{"formula": "Sc6CuIn3", "sg": "P21/m", "xc": "r²SCAN", "nearest-neighbour bond length d(Sc–Cu) [angstrom]": 2.63, "nearest-neighbour bond length d(Sc–In) [angstrom]": 2.91, "distance between nearest scandium atoms [angstrom]": 3.10}
{"formula": "KGeTaS5", "sg": "P-1", "xc": "r²SCAN", "calculated E_g (direct) [eV]": 1.22, "calculated E_g (with SOC) [eV]": 1.21}
{"formula": "CsPb(CO3)2", "sg": "C2/c", "xc": "r²SCAN", "L* value": 40, "a*": -8, "b* value": 7, "chroma C*": 11}
{"formula": "ThFe5P3", "sg": "Pnma", "xc": "r²SCAN", "volume [Å³ per atom]": 13.8}